Simulation summary

dissociation of Al(CH3CH(CH3)O)(CH3)* into Al(CH3)* and CH3CH(CH3)O* on Al-terminated Al3Ti(110) by rev-vdW-DF2 (remark: the saddle has no imaginary mode on a rigid slab) → length of the breaking Al-O bond in the transition state 3.19 Å, net atomic Bader charges summed over the adsorbate in the transition state -1.22 e, zero-point energy contribution to the forward activation barrier -0.02 eV
reaction AlH(acac)* → AlH* + acac* on Al-terminated θ-CuAl2(001), acac: acetylacetonate by rev-vdW-DF2 → length of the breaking Al-O bond in the transition state 2.79 Å, ν_imag of the transition state (magnitude, slab frozen) 46 cm^-1, zero-point energy contribution to the forward activation barrier -0.06 eV
conversion of the adsorbed aluminum complex Al(acac)I2 to AlI2* and acac* on IrAl(110) terminated by a plane of aluminum and iridium atoms, acac: acetylacetonate by rev-vdW-DF2 (remark: the barrier may be far too high, as the path may not begin at the reactant's lowest pose; DFT didn't follow the whole path) → length of the breaking Al-O bond in the transition state 2.32 Å, ν_imag of the transition state (magnitude, slab frozen) 118 cm^-1, net atomic Bader charges summed over the adsorbate in the transition state -0.92 e, zero-point energy contribution to the forward activation barrier -0.03 eV
reaction Al(N(CH3)2)(acac)* → Al(N(CH3)2)* + acac* on Al-terminated RuAl(100), acac: acetylacetonate by rev-vdW-DF2 → length of the breaking Al-O bond in the transition state 3.75 Å, ν_imag of the transition state (magnitude, slab frozen) 48 cm^-1, net atomic Bader charges summed over the adsorbate in the transition state -2.83 e, zero-point energy contribution to the forward activation barrier -0.07 eV
cleavage of the acetylacetonate ligand from adsorbed AlH2(acac) on Al/Ni-terminated NiAl(110) (both fragments remaining adsorbed), acac: acetylacetonate by rev-vdW-DF2 → length of the breaking Al-O bond in the transition state 2.64 Å, ν_imag of the transition state (magnitude, slab frozen) 101 cm^-1, net atomic Bader charges summed over the adsorbate in the transition state -0.70 e, zero-point energy contribution to the forward activation barrier -0.06 eV
Al(acac)I* → AlI* + acac* on the Al/Rh-terminated RhAl(110) surface, acac: acetylacetonate by rev-vdW-DF2 → length of the breaking Al-O bond in the transition state 2.41 Å, ν_imag of the transition state (magnitude, slab frozen) 170 cm^-1, net atomic Bader charges summed over the adsorbate in the transition state -0.10 e, zero-point energy contribution to the forward activation barrier -0.06 eV
splitting of AlH(CH3O)* into AlH* and CH3O* on the Al3Ta(110) surface with aluminum as the outermost layer by rev-vdW-DF2 (remark: the saddle has no imaginary mode on a rigid slab) → length of the breaking Al-O bond in the transition state 3.45 Å, net atomic Bader charges summed over the adsorbate in the transition state -1.12 e, zero-point energy contribution to the forward activation barrier -0.04 eV
the reaction Al(dmap)* → Al* + dmap* on Cu(111), dmap: 1-dimethylamino-2-propoxide by rev-vdW-DF2 (remark: the saddle has no imaginary mode on a rigid slab; DFT didn't follow the whole path) → length of the breaking Al-O bond in the transition state 2.83 Å, net atomic Bader charges summed over the adsorbate in the transition state 0.15 e, zero-point energy contribution to the forward activation barrier -0.06 eV
acac ligand loss from Al(acac)* to give Al* + acac* on Ru(10-15), acac: acetylacetonate by rev-vdW-DF2 (remark: the barrier may be too low, as DFT didn't follow the whole path) → length of the breaking Al-O bond in the transition state 2.85 Å, ν_imag of the transition state (magnitude, slab frozen) 78 cm^-1, net atomic Bader charges summed over the adsorbate in the transition state 0.34 e, zero-point energy contribution to the forward activation barrier 0.00 eV
surface step AlH(acac)* → AlH* + acac* on the Rh(111) surface, acac: acetylacetonate by rev-vdW-DF2 → length of the breaking Al-O bond in the transition state 2.82 Å, ν_imag of the transition state (magnitude, slab frozen) 95 cm^-1, net atomic Bader charges summed over the adsorbate in the transition state 0.42 e, zero-point energy contribution to the forward activation barrier -0.09 eV
acac ligand loss from Al(acac)* to give Al* + acac* on Ir(111), acac: acetylacetonate by rev-vdW-DF2 (remark: DFT didn't follow the whole path) → length of the breaking Al-O bond in the transition state 2.67 Å, ν_imag of the transition state (magnitude, slab frozen) 114 cm^-1, net atomic Bader charges summed over the adsorbate in the transition state 0.58 e, zero-point energy contribution to the forward activation barrier -0.07 eV
acac ligand loss from Al(acac)* to give Al* + acac* on Co(0001), acac: acetylacetonate by rev-vdW-DF2 (remark: the barrier may be far too high, as the path may not begin at the reactant's lowest pose) → length of the breaking Al-O bond in the transition state 2.78 Å, ν_imag of the transition state (magnitude, slab frozen) 67 cm^-1, net atomic Bader charges summed over the adsorbate in the transition state -0.32 e, zero-point energy contribution to the forward activation barrier -0.09 eV
reaction Al(acac)(CH3)2* → Al(CH3)2* + acac* on Mo(111), acac: acetylacetonate by rev-vdW-DF2 (remark: the barrier may be far too high, as the path may not begin at the reactant's lowest pose) → length of the breaking Al-O bond in the transition state 2.26 Å, ν_imag of the transition state (magnitude, slab frozen) 91 cm^-1, net atomic Bader charges summed over the adsorbate in the transition state -1.11 e, zero-point energy contribution to the forward activation barrier -0.04 eV